crystal & case & method & remark & avg. reaction energy, zero to current coverage [eV] & mean ΔE_rxn from 1.7 nm⁻² up to this coverage [eV] \\
\hline
OH-covered am-InGaZnO4 in a rearranged geometry, with 3.4 × 10¹⁴ OH/cm² replaced by Cl & reaction OH(surface) + HCl(g) → Cl(surface) + H2O(g), 1.16 nm² slab cell & rev-vdW-DF2//r²SCAN+rVV10 & not checked against measurements; a rebuilt layer, which a real surface needn't reach; one patch of a glass that a learned potential made & -0.62 & -0.45 \\